Computed values

[DFT-LDA] Na4SeS (space group P4/mmm): mixing energy relative to Na₂S and Na₂Se in the Fm3̄m structure = 4.028 meV per atom
[hybrid DFT (HSE06)] ordered Na₂Se₀.₂₅S₀.₇₅ (space group #221) (remark: doubtful: it includes the strain energy of another functional's geometry): mixing energy relative to Na₂S and Na₂Se in the Fm3̄m structure = 3.606 meV per atom